Computed values

MnRh2Pd6 (space group C2/m, no. 12)
functional: DFT-PBEsol
remark: not the ground state
calculated bandgap energy: 0.00 eV

Ti4C2O (space group C2/m, no. 12)
functional: r2SCAN+D3(BJ)
calculated bandgap energy: 0.00 eV

CaPd2Zn2 (space group I4/mmm, no. 139)
functional: DFT-HSE06
calculated bandgap energy: 0.00 eV

LaInO (space group P4/nmm, no. 129), (100) surface plane, 8.1 Å slab
functional: HISS+SOC
calculated bandgap energy: 0.00 eV

MoAl, (100) slab, ≈8 Å thick, Al → Ti substitution at the outermost Al sites
functional: DFT-PBEsol
calculated bandgap energy: 0.00 eV

BaBiSbB2O7 (space group R3, no. 146)
functional: DD-RSH-CAM
calculated bandgap energy: 4.60 eV

Sr3Au2Ga4 (space group C2/m, no. 12), (010) surface plane, 9.0 Å slab
functional: DFT-HSE06
calculated bandgap energy: 0.00 eV

ZrInAl2 (space group I-4m2, no. 119)
functional: OFR2
calculated bandgap energy: 0.00 eV